Computed values

crystal & case & theory & remark & O–C bond length [Å] & r(O_ads–Hf_surf) [Å] & height relative to the topmost heavy atom of the surface before adsorption [Å] \\
\hline
pristine surface of amorphous HfO₂ & O atom (in C5H7O2; bonded to C, and to Hf of the surface; one of 2 alike) of reacted acetylacetone (enol) (split into C5H7O2 (on Hf) and H (on O)), adsorption density 0.84 nm⁻² & r2SCAN+rVV10 & one small patch, and a learned potential made the glass; other products may be lower & 1.27 & 2.10 & 0.2 \\